First-principles data

compound, space group, case, method, result
RhGa3, "Pm-3m, #221", using the RhAl3 cell parameters, r2SCAN, mean distance to the nearest neighbour 2.719 Å; mean distance from the Ga site to its 12 nearest neighbours 2.719 Å
zinc-blende AlP, "F-43m, #216", "under biaxial strain of -4.5% in the (001) plane, other dimensions fixed", PBEsol, mean distance to the nearest neighbour 2.297 Å; shortest distance from Al to its first shell of neighbours 2.297 Å; longest distance from Al to its first shell of neighbours 2.297 Å
ScN, "Fm-3m, #225", using the LuN cell parameters, PBEsol, mean distance to the nearest neighbour 2.355 Å; mean distance from the Sc site to its 6 nearest neighbours 2.355 Å
Mo2GeSi, "Fm-3m, #225", using the Ru2GeSi cell parameters, PBEsol, mean distance to the nearest neighbour 2.559 Å; mean distance from the Mo site to its 8 nearest neighbours 2.559 Å
β-Mg2Si, -, "+1.6% [111] uniaxial strain, lateral dimensions fixed", PBEsol, mean distance to the nearest neighbour 2.744 Å; shortest distance from Mg to its first shell of neighbours 2.744 Å; longest distance from Mg to its first shell of neighbours 2.778 Å
Hf2RuC, P63/mmc, on the lattice of Ti2RuC, PBEsol, mean distance to the nearest neighbour 2.255 Å; mean distance from the Hf site to its 3 nearest neighbours 2.140 Å
cubic BAs, "F-43m, #216", "under biaxial strain of +3% in the (001) plane, other dimensions fixed", PBEsol, mean distance to the nearest neighbour 2.112 Å; shortest distance from B to its first shell of neighbours 2.112 Å; longest distance from B to its first shell of neighbours 2.112 Å
IrCu, P4/mmm, on the lattice of NiCu, PBEsol, mean distance to the nearest neighbour 2.466 Å; mean distance from the Ir site to its 12 nearest neighbours 2.481 Å
zinc-blende GaSb, F-43m, "+2% biaxial strain in the (110) plane, other dimensions held", PBEsol, mean distance to the nearest neighbour 2.674 Å; shortest distance from Ga to its first shell of neighbours 2.674 Å; longest distance from Ga to its first shell of neighbours 2.689 Å
B3 ZnO, -, "under biaxial strain of +4.5% in the (111) plane, other dimensions fixed", PBEsol, mean distance to the nearest neighbour 2.015 Å; shortest distance from O to its first shell of neighbours 2.015 Å; longest distance from O to its first shell of neighbours 2.040 Å
GaAlAs2, "P-4m2, #115", using the GaAlP2 cell parameters, PBEsol, mean distance to the nearest neighbour 2.362 Å; mean distance from the As site to its 4 nearest neighbours 2.362 Å
ScNiSb, F-43m, on the lattice of LuNiSb, PBEsol, mean distance to the nearest neighbour 2.678 Å; mean distance from the Sc site to its 4 nearest neighbours 2.678 Å
delafossite CuAlO2, "R-3m, #166", "under biaxial strain of +1% in the (0001) plane, other dimensions fixed", PBEsol, mean distance to the nearest neighbour 1.874 Å; shortest distance from Cu to its first shell of neighbours 1.859 Å; longest distance from Cu to its first shell of neighbours 1.859 Å
HfSiC2, "P-4m2, #115", "under biaxial strain of +1.5% in the (001) plane, other dimensions fixed", r2SCAN, mean distance to the nearest neighbour 2.018 Å; shortest distance from Si to its first shell of neighbours 1.973 Å; longest distance from Si to its first shell of neighbours 1.973 Å
Ag2CuRu, "P3m1, #156", using the Ag2CuAl cell parameters, PBEsol, mean distance to the nearest neighbour 2.642 Å; mean distance from the Ru site to its 12 nearest neighbours 2.755 Å
HfC, "Fm-3m, #225", using the NbC cell parameters, PBEsol, mean distance to the nearest neighbour 2.225 Å; mean distance from the Hf site to its 6 nearest neighbours 2.225 Å
LaSe, "Fm-3m, #225", using the LaSb cell parameters, PBEsol, mean distance to the nearest neighbour 3.226 Å; mean distance from the Se site to its 6 nearest neighbours 3.226 Å
γ-Mg2GeO4, -, "under biaxial strain of +2.25% in the (001) plane, other dimensions fixed", PBEsol, mean distance to the nearest neighbour 1.885 Å; shortest distance from Mg to its first shell of neighbours 2.078 Å; longest distance from Mg to its first shell of neighbours 2.112 Å
AlBNP, "P3m1, #156", "+1% [11-20] uniaxial strain, lateral dimensions fixed", PBEsol, mean distance to the nearest neighbour 1.769 Å; shortest distance from B to its first shell of neighbours 1.595 Å; longest distance from B to its first shell of neighbours 1.595 Å
AlSb, -, "under biaxial strain of +3% in the (110) plane, other dimensions fixed", PBEsol, mean distance to the nearest neighbour 2.706 Å; shortest distance from Al to its first shell of neighbours 2.706 Å; longest distance from Al to its first shell of neighbours 2.732 Å
TaAl2, "Fmmm, #69", using the TaW2 cell parameters, PBEsol, mean distance to the nearest neighbour 2.739 Å; mean distance from the Al site to its 8 nearest neighbours 2.767 Å
Mo2SbP, "P-6m2, #187", using the Mo2AsP cell parameters, PBEsol, mean distance to the nearest neighbour 2.431 Å; mean distance from the Sb site to its 6 nearest neighbours 2.609 Å
TiRu, "Pm-3m, #221", using the HfRu cell parameters, PBEsol, mean distance to the nearest neighbour 2.779 Å; mean distance from the Ti site to its 8 nearest neighbours 2.779 Å
alpha-ThSi2-type LaSi2, -, using the SrSi2 cell parameters, PBEsol, mean distance to the nearest neighbour 2.617 Å; mean distance from the La site to its 12 nearest neighbours 3.261 Å
B1 PbS, -, "under biaxial strain of +3.6% in the (001) plane, other dimensions fixed", r2SCAN, mean distance to the nearest neighbour 2.987 Å; shortest distance from S to its first shell of neighbours 2.987 Å; longest distance from S to its first shell of neighbours 3.095 Å
SbIn, "Pm-3m, #221", using the RhIn cell parameters, PBEsol, mean distance to the nearest neighbour 2.762 Å; mean distance from the Sb site to its 8 nearest neighbours 2.762 Å
AgZn, "Fd-3m, #227", using the LiZn cell parameters, r2SCAN, mean distance to the nearest neighbour 2.635 Å; mean distance from the Ag site to its 8 nearest neighbours 2.635 Å
WGeC2, R3m, on the lattice of WSiC2, r2SCAN, mean distance to the nearest neighbour 1.947 Å; mean distance from the Ge site to its 4 nearest neighbours 1.921 Å
B2 NiGa, "Pm-3m, #221", using the NiAl cell parameters, PBEsol, mean distance to the nearest neighbour 2.478 Å; mean distance from the Ga site to its 8 nearest neighbours 2.478 Å
InPd, "P-6m2, #187", using the LiPd cell parameters, PBEsol, mean distance to the nearest neighbour 2.609 Å; mean distance from the In site to its 12 nearest neighbours 2.675 Å
antiperovskite Ni3InN, -, using the Ni3CdN cell parameters, PBEsol, mean distance to the nearest neighbour 2.056 Å; mean distance from the In site to its 12 nearest neighbours 2.685 Å
tetragonal LaC2, "I4/mmm, #139", "under biaxial strain of +2% in the (001) plane, other dimensions fixed", PBEsol, mean distance to the nearest neighbour 1.735 Å; shortest distance from La to its first shell of neighbours 2.617 Å; longest distance from La to its first shell of neighbours 2.880 Å